First-principles data

| Compound | Symmetry | Method | DOS(E_F) (with SOC) [per eV per atom] |
|---|---|---|---|
| La3Au9Ga2 | No. 71 | r2SCAN meta-GGA | 0.53 |
| InNb3Te3 | No. 11 | r²SCAN+rVV10 | 0.42 |
| Ba2Zn3GaSn4 | No. 115 | r2SCAN meta-GGA | 0.26 |
| La2YTe4 | No. 122 | r²SCAN+rVV10 | 0.80 |
| Ir3CuGa4 | No. 139 | r2SCAN meta-GGA | 0.21 |
| Bi4Te3 | No. 166 | r²SCAN+rVV10 | 0.07 |
| Na2BaAu4 | I4/mmm | r2SCAN meta-GGA | 0.21 |
| BaYBi | No. 139 | r²SCAN+rVV10 | 0.68 |
| TiAu4Zn5 | P4/mmm | r2SCAN meta-GGA | 0.28 |
| Rb3MgPa3S8 | R-3m | r²SCAN+rVV10 | 0.63 |
| PdPtZn | No. 6 | r2SCAN meta-GGA | 0.41 |
| La2InSb | No. 63 | r²SCAN+rVV10 | 0.45 |